DFT results

Q: What does GGA-PBEsol give for Ga3AlAs2Sb2 (space group R3m, rhombohedral) (+2% strain along the [1-100] axis, no transverse cell relaxation)?
A: The E_strained − E_unstrained is 3.075 meV per atom and the uniaxial stress (+ tensile, − compressive) is 1.950 GPa.

Q: What does r2SCAN+SOC give for YScSn2 (space group Amm2)?
A: The V/N is 26 A^3/atom.

Q: What does r²SCAN give for Sr3PbSe4 (space group P4/mmm, tetragonal) (+1% (001) biaxial strain)?
A: The E_strained − E_unstrained is 2.204 meV per atom and the ⟨σ_∥⟩ (tension positive) is 1.123 GPa.

Task: estimate the GGA-PBEsol result for Cr3Si-type V3Ge (uniaxial strain ∥ [001]: -1.5%).
Answer: electronic density of states near the Fermi level (within about 0.2 eV) 1.464 states/eV per atom, E_strained − E_unstrained 0.052 meV per atom and uniaxial stress (+ tensile, − compressive) -2.088 GPa

Q: What does HSE give for Pb2CaMoO6 (space group C2/m, monoclinic)?
A: The volumetric mass density is 7.568 g cm⁻³, the avg. NN distance r_NN is 2.060 angstrom, the cell parameter a is 9.830 angstrom, the b is 5.769 angstrom, the c-axis length is 6.029 angstrom and the interaxial angle β in the conventional cell is 123.9 degrees.

Q: What does r²SCAN give for CrCo3Ni (space group Cm, monoclinic) (remark: doubtful)?
A: The volumetric mass density is 8.626 g cm⁻³, the avg. NN distance r_NN is 2.452 angstrom, the cell parameter a is 7.858 angstrom, the b is 3.546 angstrom, the c-axis length is 5.569 angstrom and the interaxial angle β in the conventional cell is 134.5 degrees.

Q: What does mBEEF give for AuIn4AlTe8 (space group P-42m, tetragonal) (at the lattice parameters of AgIn4AlTe8)?
A: The calculated bandgap is 0.6 eV.

Q: What does GGA-PBEsol give for CaGa3 (space group Pm-3m, cubic)?
A: The wavenumber of the lowest-lying optical phonon at the Brillouin zone centre (negative if imaginary) is 74.94 cm⁻¹.